DFT results

crystal  functional  remark  result
amorphous Ge16Te11Se55S18 (at.%)  r²SCAN with HSE06's shift  a learned potential made the glass; this method failed a lab check: Tauc gap, between like materials  calculated Tauc gap 1.47 eV
amorphous Si58Ta31Sc11 oxynitride with 30% N  DFT-HSE06  a learned potential made the glass  calculated gap with tail states 3.81 eV
amorphous Zr80Mg12Sr8 oxynitride with 6% N  DFT-r2SCAN  a learned potential made the glass  static dielectric constant 22.8
W59Cu29Al12 glass (at.%)  DFT-r2SCAN  a learned potential made the glass  density 14.54 g/cm³; mean coordination 12.4; mean bond length 2.763 Å; formation energy 0.319 eV/atom
amorphous In2O3–Ga2O3–Al2O3 (52 mol% In2O3, 39 mol% Ga2O3, 9 mol% Al2O3)  r²SCAN+rVV10  a learned potential made the glass  density 5.983 g/cm³; Young's modulus 107 GPa; mean coordination of the cations 5.08; mean bond length 2.032 Å; formation energy -1.99 eV/atom
amorphous Ge7As21S72 (at.%)  a learned potential  -  density 2.603 g/cm³; number density 35.70 atoms/nm³; mean coordination 2.35
amorphous Ge37Te56.7Se6.3 (at.%)  r²SCAN+D3  a learned potential made the glass  formation energy 0.0220 eV/atom
amorphous Hf51Al34La15 oxide  r²SCAN+rVV10  a learned potential made the glass  density 7.247 g/cm³; Young's modulus 144 GPa; mean coordination of the cations 5.95; mean bond length 2.107 Å; formation energy -3.59 eV/atom
amorphous (SiO2)0.811(ZrO2)0.108(Al2O3)0.049(B2O3)0.032  r²SCAN+rVV10  a learned potential made the glass  density 2.453 g/cm³; Young's modulus 60.5 GPa; mean coordination of the cations 4.05; mean bond length 1.669 Å; formation energy -3.00 eV/atom
amorphous Zr79La21 oxynitride with 11% N  DFT-r2SCAN  a learned potential made the glass  static dielectric constant 24.8
amorphous Ga30Ge27Te35Se8 (at.%)  DFT-r2SCAN  a learned potential made the glass  static dielectric constant 19.4
amorphous Ge25Te75  r²SCAN with HSE06's shift  a learned potential made the glass  refractive index at 1550 nm 4.587
amorphous (Al2O3)0.64(La2O3)0.28(Nb2O5)0.08  r²SCAN+rVV10  a learned potential made the glass  density 4.395 g/cm³; Young's modulus 105 GPa; mean coordination of the cations 5.27; mean bond length 2.088 Å; formation energy -3.37 eV/atom
amorphous Ge28Sb34Te38 (at.%)  r²SCAN+rVV10  a learned potential made the glass  density 5.756 g/cm³; Young's modulus 27.7 GPa; mean coordination 2.98; mean bond length 2.765 Å; formation energy 0.0742 eV/atom
amorphous (Ta2O5)0.351(SiO2)0.432(HfO2)0.216  r²SCAN+rVV10  a learned potential made the glass  density 6.039 g/cm³; Young's modulus 77.7 GPa; mean coordination of the cations 5.10; mean bond length 1.883 Å; formation energy -3.09 eV/atom
amorphous Hf88Sr12 oxynitride with 11% N  r²SCAN with HSE06's shift  a learned potential made the glass  calculated Tauc gap 4.40 eV; refractive index at 633 nm 2.108
Fe42Co26Al20Zr12 glass (at.%)  DFT-r2SCAN  a learned potential made the glass  density 6.797 g/cm³; mean coordination 12.4; mean bond length 2.672 Å; formation energy -0.0965 eV/atom
amorphous Ge19Te42S39  r²SCAN+rVV10  a learned potential made the glass  density 4.205 g/cm³; Young's modulus 18.1 GPa; mean coordination 2.46; mean bond length 2.452 Å; formation energy -0.0930 eV/atom
amorphous In64Sn18Zn13Si5 oxide  r²SCAN+rVV10  a learned potential made the glass  density 6.520 g/cm³; Young's modulus 119 GPa; mean coordination of the cations 5.54; mean bond length 2.111 Å; formation energy -1.83 eV/atom
amorphous (Al2O3)0.449(CaO)0.551  r²SCAN+rVV10  a learned potential made the glass  density 2.948 g/cm³; Young's modulus 97.1 GPa; mean coordination of the cations 4.88; mean bond length 2.066 Å; formation energy -3.28 eV/atom
amorphous Sb48Te52  r²SCAN+rVV10  a learned potential made the glass  density 5.862 g/cm³; Young's modulus 21.2 GPa; mean coordination 2.75; formation energy 0.0250 eV/atom
amorphous (TiO2)0.463(ZrO2)0.407(Ta2O5)0.13  r²SCAN with HSE06's shift  a learned potential made the glass  calculated Tauc gap 4.26 eV; refractive index at 633 nm 2.250
amorphous Sn14Ge13Sb19Te54 (at.%)  r²SCAN with HSE06's shift  a learned potential made the glass  refractive index at 1550 nm 5.119
amorphous Hf47Al32La21 oxide  r²SCAN with HSE06's shift  a learned potential made the glass  calculated Tauc gap 5.64 eV; refractive index at 633 nm 1.961